Calculated properties

crystal & system & method & remark & ¹¹⁵In quadrupolar coupling constant C_Q [MHz] \\
\hline
amorphous In-Zn-O with In:Zn = 5:1 & In atom (bonded to 6 O; 2.58 Å from the defect) at interstitial H (charge -1; as a hydroxyl; nearest metals Zn at 2.4 Å, In at 2.6 Å, In at 2.9 Å, In at 3.0 Å and In at 3.0 Å) & LAK on r²SCAN geometries & such values missed their lab check, which had only other elements; a learned potential made the glass; the structure isn't a minimum in HSE06; it may ionize in a larger cell; metals trap two of the electrons, and in HSE06 such forms are almost never as stable as charge +1; includes a lasting rearrangement of the glass & 191 \\
amorphous In-Ga-O with In:Ga = 2:1 & In atom (bonded to 6 O; 3.83 Å from the defect) at an O vacancy with one H 2.8 Å away (charge -1; as H on metal; the missing O was bonded to 2 In and 2 Ga; the metals nearest to the vacant site are In at 1.8 Å, Ga at 1.9 Å, In at 2.2 Å, Ga at 2.5 Å and Ga at 3.6 Å) & HSE06 on r²SCAN geometries & such values missed their lab check, which had only other elements; a learned potential made the glass; metals trap two of the electrons, and in HSE06 such forms are almost never as stable as charge +1; includes a lasting rearrangement of the glass & -245 \\